DFT (PBE) gives CoAgSi4 [R-3m] a density of states N(E) averaged over approximately EF ± 0.2 eV of 0.453 states/eV per atom.
DFT-LDA gives a film, in (001) orientation, of NiSi (about 11 Å thick, with Al for the outermost Si) a density of states N(E) averaged over approximately EF ± 0.2 eV of 0.360 states/eV per atom.